ordered Mg0.25Cd0.75Te (Cm), biaxial ε∥ = +2.4%, (010) plane by HSE06@PBE -> calculated band gap 1.63 eV
strontium titanate (Amm2), -3% [001] uniaxial strain by B3LYP -> calculated band gap 3.58 eV [experiment: unstrained SrTiO3 (cubic perovskite, Pm-3m): band gap 3.1 eV]
Pb2HfSnSe6 (P4/mmm), at a pressure of 2.5 GPa by PET-MAD-S 1.6 (machine-learned potential) -> volume 27.1 Å³/atom
cobalt ferrite (Fd-3m), at a pressure of 5 GPa by DFT (PBEsol) -> magnetic moment 0.71 μB/atom [experiment: CoFe2O4 (spinel, Fd-3m) at ambient pressure: saturation moment per atom 0.529 μB (0 K)]